Within r²SCAN, C on O's site in HfO2 (Pca21) (on the O site with 3 Hf neighbours at a mean 2.10 Å, net spin 0 μB at charge 0 and 1 μB at charge -1, in a metastable form at charge -1) (remark: a lower electronic state was found; such energies were too low in their lab check) is found to have a vertical electron photoionization energy of the defect in charge state -1 of 3.90 eV and a vertical emission energy for radiative hole capture at charge state -1 of 1.04 eV.
Substitutional ruthenium on the titanium site in rutile TiO2 (N↑ − N↓ equivalent to 2 μB at q = +2 and 3 μB at q = +1) was studied in DD-r2SCAN (remark: depends on the cell's size; the host also self-traps holes; such values missed their lab check), where its vertical excitation energy from the VBM to the defect level, initial charge state +2 equals 1.38 eV.